Simulation summary

Crystal; Space group; System; Method; Remark; Result
HfAlC2 (110) surface; P4/mmm; 6.8 Å thick film; r2SCAN+SOC; -; electronic DOS in a window of about ±0.2 eV centered on the Fermi energy 0.597 states/eV per atom
Ca3STe2; P-3m1; -; GGA-PBEsol; -; volume per atom 28.1 Å^3/atom
Sc4RuAg3; P4/mmm; (110) surface, 9.2 Å film; PET-MAD-S 1.6 (machine-learned potential); -; γ_surf 1.44 J/m^2
CuPbAsS3; Pmn21; neutral interstitial H atom, simulation box of 24 atoms; rev-vdW-DF2; -; "total spin magnetic moment of the cell 0.999 Bohr magnetons; maximum site-projected spin moment 0.282 Bohr magnetons"
Y5Sc3; P4mm; neutral missing Sc atom (next to 6 Sc and 6 Y), 32-site supercell, μ_Sc at the Sc-rich limit; GGA-PBEsol; -; ΔEf 1.65 eV
MnFeCo3Ni2Pd; P-1; -; LDA; -; magnetic moment per atom 1.35 μB per atom
LaPSe; Pnma; -; GGA-PBEsol; without LO-TO splitting; highest optical phonon frequency at Γ 351 cm⁻¹
Ta7Ir; Pm-3; neutral missing Ir atom, 32-site supercell, μ_Ta at the Ta-rich limit; r2SCAN+SOC; -; ΔEf 4.07 eV
Mg3Y4Ru2; P2/m; -; r2SCAN+SOC; -; electronic DOS in a window of about ±0.4 eV centered on the Fermi energy 0.745 states/eV per atom
ilmenite-type NiTiO3; -; Cu incorporated on the Ni sublattice, doped with 12.5% copper; r²SCAN; "not the ground state; doubtful"; "lattice parameter along the a axis 5.026 Å; c-axis length 13.73 Å; average nearest-neighbor distance at the 6-coordinate dopant site 2.079 Å; lattice volume change on a per-atom basis 0.124 %"
YAu8Al2; C2/m; -; r2SCAN+D3(BJ)-ATM; -; electronic DOS in a window of about ±0.4 eV centered on the Fermi energy 0.279 states/eV per atom
Ti2TaSn; P42/mmc; neutral missing Ti atom, 32-atom supercell, referenced to the pure elements; r2SCAN+SOC; doubtful: it includes the strain energy of another functional's geometry; ΔEf 1.84 eV
SnSiGe2; Pmc21; (010) surface, 14.2 Å film, hydrogen-capped; GGA-PBEsol; -; ionization energy 4.16 eV
YAuSi; P63mc; neutral Si vacancy, 24-atom cell; r²SCAN; -; electronic DOS in a window of about ±0.4 eV centered on the Fermi energy 0.423 states/eV per atom
Nb2AlSb3; P-4m2; -; r2SCAN+SOC; -; electronic DOS in a window of about ±0.4 eV centered on the Fermi energy 0.250 states/eV per atom
Ti3W5; C2/m; neutral interstitial C atom, simulation box of 24 atoms; HSE; -; electronic DOS in a window of about ±0.4 eV centered on the Fermi energy 0.615 states/eV per atom